LAK + Boltzmann transport with a constant mean free path predicts that D022 Pd3Ta (DFT-r2SCAN optimised crystal structure) (remark: the same calculation in r2SCAN missed its lab check) has a normal Hall coefficient at 295 K (low field along a, negative for n-type conduction) of 2.35 ×10⁻¹⁰ m³/C, a weak-field ordinary Hall constant at 295 K for a c-axis field (positive if hole-like) of 1.68 ×10⁻¹⁰ m³/C and an ordinary ⟨RH⟩ (295 K, B → 0, orientation average) of 2.12 ×10⁻¹⁰ m³/C.

ωB97M-V//ωB97X-D3(BJ) predicts that gaseous Al(OH)3 (name: trihydroxoaluminium) (remark: the ion is at best metastable) has an Al 3s weight in the excess-electron MO of the relaxed anion of 30 %, an Al 3p weight in the excess-electron MO of the relaxed anion of 26 %, an O 2p weight in the excess-electron MO of the relaxed anion of 14 %, a H 1s weight in the excess-electron MO of the relaxed anion of 4 %, a proportion of the additional electron's orbital in the relaxed negative ion not described by the free atoms' occupied shells of 24 % and a √⟨r²⟩ of the excess-electron orbital at the anion's equilibrium structure of 2.5 Å.

optB88-vdW//rev-vdW-DF2 predicts that the reaction SiH2Cl2* → SiHCl2* + H* on Rh(211) (remark: not checked against measurements) has a reaction energy E_rxn, non-interacting separate adsorbates of -1.58 eV.

B2GP-PLYP-D3(BJ)//ωB97X-D3(BJ) predicts that the gas-phase ion-pair process e⁻ + CH3CO → CO⁺ + CH3⁻ + e⁻ (parent molecule: acetyl radical) (remark: not checked against measurements) has a thermodynamic threshold (T = 0 K) of 14.54 eV.

r²SCAN+rVV10 predicts that HfO2 in the monoclinic P21/c structure with 3.12% O-site vacancies, uncompensated (fully relaxed Hf32O62 supercell) has a mean net Bader charge of Hf of 2.64 e and a mean net Bader charge of O of -1.36 e.

scalar-relativistic LDA predicts that an isolated neutral Cs–Lu atom pair (spin-polarized (unrestricted), lowest state found) (remark: unlike r2SCAN's) has a number of unpaired electrons (nα − nβ) at r = 0.45 Å of 2, a number of unpaired electrons (nα − nβ) at r = 0.5 Å of 2, a number of unpaired electrons (nα − nβ) at r = 1.4 Å of 2, a number of unpaired electrons (nα − nβ) at r = 1.5 Å of 2 and a number of unpaired electrons (nα − nβ) at r = 1.6 Å of 2.

PBEsol on HSE06 geometries gives Cu in an interstitial position (Cu_i) in low quartz (silicon dioxide) (charge +2, spin 1/2, about C1 symmetry, nucleus: Si with 4 O at 1.57 to 1.69 Å, 2.76 Å from the atom with the most spin, the lower in isotropic coupling's size of 2 such) (remark: the isotropic part lacks core polarization) an isotropic hyperfine constant a(²⁹Si) of 4.90 MHz and a ²⁹Si anisotropic hyperfine parameter b (with A∥ = a + 2b) of -0.40 MHz.

r²SCAN+rVV10 gives an S atom (in SH; bonded to H, and to Al of the surface) of reacted H2S (split into SH (on Al) and H (on O)) on bare amorphous Al2O3 (coverage 0.90 per nm²) (remark: one small patch, and a learned potential made the glass; other products may be lower) a S–H bond length of 1.34 Å, an adsorbate–surface S–Al bond length of 2.21 Å and a perpendicular height above the outermost heavy atom of the adsorbate-free substrate of 2.0 Å.

rev-vdW-DF2 with spin-orbit coupling predicts that MoSe2 with 4 layers stacked AbA, CaC, AbA, BaB from the bottom up (stacking notation starts at the bottom, capitals mark anions) (remark: not checked against measurements) has an average electrostatic potential at the atoms of layer 2 relative to those of layer 1 (layers numbered from the bottom) of 61.2 mV, an average electrostatic potential at the atoms of layer 3 relative to those of layer 2 (layers numbered from the bottom) of -51.9 mV and an average electrostatic potential at the atoms of layer 4 relative to those of layer 3 (layers numbered from the bottom) of -11.4 mV.

HSE06 ΔSCF on r²SCAN+rVV10 geometries predicts that a C atom (in C9H24HfN3; bonded to 2 H, N and C; one of 3 alike) of the adsorbed product of the step N-H* + Hf(NEtMe)4 → N-Hf(NEtMe)3* + HNEtMe on AlN(10-10) surface with every topmost Al capped by one NH2 and every topmost N by one H (θ = 1.08 nm⁻²) (remark: its lab check passed, but had no case like this; the product may have lower forms) has a C 1s BE (vs. E_vac of the adsorbate-free surface, one-point calibration to experiment) of 289.27 eV.

r²SCAN+rVV10 gives an α-PbO2-type (TiO2)_8 cell with Al occupying 2 and Mo occupying 1 of the Ti positions (lowest-energy configuration found, zero stress, space group C2) (remark: not checked against measurements; the α-PbO2-type cell's phonons weren't tested) a mean distance between titanium and its coordinating neighbours of 1.928 Å, an effective CN of Ti atoms of 5.2, a mean distance between molybdenum and its coordinating neighbours of 1.870 Å, an effective CN of Mo atoms of 5.1, a mean distance between aluminum and its coordinating neighbours of 1.903 Å and an effective CN of Al atoms of 5.9.

r2SCAN gives titanium mononitride (TiN) [#225] ([210] tensile deformation with full transverse and shear relaxation) (remark: past the first instability in r2SCAN) a deformation energy ΔE at 12.5% strain in tension of 162.7 meV atom⁻¹, a deformation energy ΔE at 15% strain in tension of 214.9 meV atom⁻¹, a deformation energy ΔE at 17.5% strain in tension of 267.2 meV atom⁻¹ and a deformation energy ΔE at 20% strain in tension of 318.2 meV atom⁻¹.

DD-PBE0 on HSE06 geometries predicts that the vacancy–P complex (V_Si–P_Ge) in zinc blende SiGe [#216] (an ordered alloy, charge -1, spin 1, about C3v symmetry, nucleus: Si with 4 Ge at 2.40 to 2.41 Å, 2.41 Å from the atom with the most spin, mean of 3 alike) (remark: the ground state is unsure) has a net spin within the atom's Voronoi cell of 0.030 electrons.

r²SCAN on HSE06 geometries predicts that P substituting for Ga (P_Ga) in ZB gallium(III) arsenide (charge +1, spin 1/2, about C3v symmetry, nucleus: As with 4 Ga at 2.45 to 2.47 Å, 4.0 Å from the atom with the most spin, mean of 3 alike) (remark: rough, as it's sensitive to the k-mesh; the isotropic part lacks core polarization; in a test radical the isotropic part was over 25% off the all-electron value) has an A_iso(⁷⁵As) of 12.6 MHz and a ⁷⁵As anisotropic HFCC (A∥ − A_iso)/2 of 2.58 MHz.

r²SCAN+rVV10 predicts that a free-standing (100) film of 4 cation layers cut from body-centred tetragonal (P42/mnm) ZnO (hkl relative to a 5.5 Å × 5.5 Å × 3.3 Å cell, unpassivated) (remark: not checked against measurements) has a tensile (+) or compressive (−) surface stress along the cell's 3.25 Å axis of -1.12 N/m, an in-plane surface stress normal to the 3.25 Å lattice vector (positive = tensile) of -1.33 N/m and an absolute off-diagonal component of the surface stress tensor, with one axis along the 3.25 Å cell edge of 0.00 N/m.

PBE0-D3(BJ)//ωB97X-D3(BJ) predicts that the loss of Cl⁻ from TiCl3 on gas-phase electron attachment to leave neutral TiCl2 (remark: not checked against measurements) has a thermodynamic threshold (T = 0 K) of 0.94 eV.

harmonic transition-state theory on RPBE//rev-vdW-DF2 gives the dissociation of Al(CH3CH(CH2)CH3)2(Me-amd)* into Al(CH3CH(CH2)CH3)2* and Me-amd* on Al/Ir-terminated IrAl(110) (Me-amd: N,N'-dimethylacetamidinate) (remark: the saddle has no imaginary mode on a rigid slab) a log10 of the forward rate coefficient in s⁻¹ at 200 °C of 13.0, a log10 of the forward rate coefficient in s⁻¹ at 300 °C of 13.1, a log10 of the forward rate coefficient in s⁻¹ at 400 °C of 13.1, a log₁₀(k_−1/s⁻¹), reverse step, per site with θ = 1 for each reacting adsorbate, T = 300 °C of 9.8 and a reactive sticking coefficient at 300 °C (log10) of -9.7.

r2SCAN predicts that a Zn atom (neighbours O at 1.92, 1.93, 1.94 and 1.99 Å; nearest metal Ga at 3.01 Å; 4.82 Å from the defect) at an O vacancy (charge +1; the missing O was bonded to 2 Ga and 1 Zn; nearest metals Zn at 1.8 Å, Ga at 1.9 Å, Ga at 2.3 Å, Ga at 2.9 Å and Ga at 3.6 Å) in amorphous indium gallium zinc oxide with an atomic ratio of In:Ga:Zn = 1:2:1 (remark: not checked against measurements; a learned potential made the glass; the isotropic part lacks core polarization; this form is never the stable one in HSE06) has an A_iso(⁶⁷Zn) of 12.0 MHz, a principal ⁶⁷Zn HFCC (smallest in magnitude) of 10.7 MHz, a principal value of A(⁶⁷Zn) with the second-largest magnitude of 11.3 MHz and a ⁶⁷Zn hyperfine principal value (largest in magnitude) of 13.8 MHz.

r2SCAN gives the O–Si complex (O_i–Si_Hf) in monoclinic hafnia (charge +1, at a 3-fold site of O, C1 symmetry, atom: the defect's O, with 1 O, 1 Si and 1 Hf as neighbours) an Einstein frequency along the stiffest axis (all other atoms fixed) of 775 cm-1, an Einstein-oscillator wavenumber ν̃_E for one atom vibrating along its second-stiffest axis in an otherwise rigid lattice of 506 cm-1 and a ν̃_E (softest axis, all other atoms fixed) of 266 cm-1.

harmonic transition-state theory on optB88-vdW//rev-vdW-DF2 predicts that AlBr2_ads → AlBr_ads + Br_ads on aluminum-terminated Al3Ta(110) (remark: the same calculation in rev-vdW-DF2 missed its lab check on barriers; the surface itself rearranges) has a log₁₀(k_−1/s⁻¹), reverse step, per site with θ = 1 for each reacting adsorbate, T = 300 °C of 11.0.

r2SCAN gives wurtzite AlN with Ga on 8.33% of the cation sites (stress-free, one quasi-random Al44Ga4N48 cell) a unit-cell parameter a of 3.113 Å and a c lattice parameter of 4.999 Å.

binary-encounter-Bethe (BEB) theory on Hartree-Fock orbitals with an ωB97M-V threshold gives gaseous WOCl4(C2H4) (name: tetrachloro(ethylene)oxotungsten) (remark: not checked against measurements; Hartree-Fock's electronic state may differ from DFT's) a total EI cross section (100 eV) of 20.7 Å², a total EI cross section (200 eV) of 16.6 Å², a total EI cross section (500 eV) of 9.76 Å² and a total EI cross section (1000 eV) of 5.92 Å².

RPBE predicts that interstitial F at the Σ9 (221)[1-10] STGB in RuAl (CsCl type) (1 solute atom per 0.80 nm²) (remark: not checked against measurements) has a Rice-Wang change in work of separation per solute atom, solute left in its as-cleaved position (negative if embrittling) of -2.34 eV.

transition-state theory on optB88-vdW//r²SCAN+rVV10 gives the reaction Hf(NMe2)4 → Hf(NMe2)3* + NMe2* (Hf(NMe2)4 = tetrakis(dimethylamido)hafnium) at a full inhibitor layer of hexafluoroacetylacetone (enol) (bound by Hhfac → C5HO2F6* + ½ H2; 2.5 per nm²) on bare ruthenium(0001) (A = 1.57 nm², P = 10 Pa) (remark: not checked against measurements; an unconfirmed saddle; the inhibitors move aside, over an unknown barrier; with estimated vibrations) a log10[k(250 °C)/s⁻¹] for the adsorbed precursor state reacting of -10.0.